1. hydroxylated (-111) surface of monoclinic HfO2 with 2.3 terminal OH/nm² and 2.3 bridging OH/nm², band of the bend of OH bonded to two Hf (mixed with the bend of SiH bonded to Hf and two O; the 2nd highest in wavenumber of 4 such; one mode per cell) at the reacting site after the step O-H* + SiH3(NSi2H6) → O-SiH3* + disilazane, 1.3 nm² cell: r2SCAN+rVV10 (remark: not checked against measurements; the product may have lower forms) out-of-plane IR intensity per cell 3.7 km/mol
2. Q³ α-cristobalite SiO2(101) surface (4.9 SiOH nm⁻²), band of the antisymmetric Si-O stretch of O bonded to La and two Si (one mode per cell) at the reacting site after the step La-O-H* + HfCl4 → La-O-HfCl3* + HCl (earlier: LaCp3 binds at O-H and loses Cp as CpH, then H2O replaces the grafted group's Cp with OH, releasing CpH (twice)), 1.6 nm² cell: rev-vdW-DF2 (remark: not checked against measurements; the product may have lower forms) out-of-plane IR intensity per cell 260 km/mol